First-principles data

[DFT-r2SCAN] rhombohedral Lu3ScO6 in R3: net magnetization = 0.00 μB per atom
[DFT-r2SCAN] trigonal NiIr3Si2 in P-3m1: E_form = -0.43 eV/atom
[DFT-r2SCAN] monoclinic Rh2MoO6 in P2: calculated density = 6.97 g/cm^3, energy relative to competing phases = 38 meV atom⁻¹, energy of cohesion = 5.12 eV/atom
[r2SCANh] hexagonal NiTa3S6 in P63/mcm: largest atom-resolved magnetic moment = 1.38 μ_B, saturation magnetization = 0.09 T, energy advantage of parallel spin alignment over the best alternative arrangement = 55 meV per magnetic atom
[DFT-HSE06] tetragonal TlAuCl2 in I4/mcm: theoretical band gap = 1.92 eV
[r2SCAN+rVV10] monoclinic AgVP2S6 in P2/c: largest atom-resolved magnetic moment = 1.63 μ_B, saturation magnetization = 0.00 T, energy advantage of parallel spin alignment over the best alternative arrangement = -78 meV per magnetic atom
[DFT-r2SCAN] tetragonal Pb3MnS4 in P4/nmm: net magnetization = 0.00 μB per atom
[DFT-PBE] tetragonal CaSn2F6 in P42/m: net magnetization = 0.00 μB per atom
[BEEF-vdW against the same mixture] hexagonal Ni6BP2 in P-62m, compare: mixture: BEEF-vdW energy relative to the mixture of competing phases = -37 meV atom⁻¹
[DFT-r2SCAN] monoclinic Na3Mg2SbO6 in C2/m: cell volume per atom = 11.0 A^3/atom
[DFT-PBE] HoAl3 in Pm-3m (remark: 4f moments left out): net magnetization = 0.00 μB per atom
[r2SCAN+rVV10] rhombohedral Li2Ca(CO3)2 in R-3: E_form = -2.21 eV/atom
[PBE+U] cubic MnPoF6 in Fm-3m: cell volume per atom = 19.9 A^3/atom
[PBEsol+U+V] monoclinic La2FeAlO6 in P21/c, element: Fe: average Hubbard interaction ⟨U⟩ by the linear-response (LR) method = 6.15 eV, average intersite interaction V with the ligands from linear-response theory = 0.94 eV, d-projected weight at the valence-band maximum (VBM) within PBEsol+U+V = 11 %
[r2SCAN+rVV10] tetragonal BiCdO2I in P4mm: net magnetization = 0.00 μB per atom
[DFT-PBE] orthorhombic Er3O4I in Cmcm (remark: 4f levels left out): theoretical E_g (direct) = 4.39 eV
[r2SCAN+rVV10] orthorhombic CsNaHg2S3 in Pmm2: cell volume per atom = 27.0 A^3/atom
[DFT-PBE] orthorhombic AgS2 in Pnnm: E_form = -0.01 eV/atom
[a study of an altermagnet's splitting in HSE06 (with r2SCAN+U's k-mesh correction)] monoclinic CoPO4·H2O in C2/c (remark: from a coarse k-mesh): average altermagnetic spin splitting (HSE06) = 0.055 eV
[r2SCAN+rVV10] tetragonal Co2(AsO4)F in I41/amd: theoretical band gap = 1.66 eV
[r2SCAN+U] cubic Cs2FeAlO4 in F-43m: largest atom-resolved magnetic moment = 3.78 μ_B, saturation magnetization = 0.00 T, energy advantage of parallel spin alignment over the best alternative arrangement = -11 meV per magnetic atom
[DFT-r2SCAN] tetragonal Li3TcO5 in P4/nmm: net magnetization = 0.00 μB per atom
[DFT-r2SCAN] tetragonal U4As3S5 in P-42m: calculated density = 8.70 g/cm^3, energy relative to competing phases = 62 meV atom⁻¹, energy of cohesion = 5.27 eV/atom, DOS at the Fermi level = 0.61 per eV per atom
[r2SCANh] tetragonal NaSrTaS4 in I-4: theoretical E_g (direct) = 2.79 eV, calculated density = 3.73 g/cm^3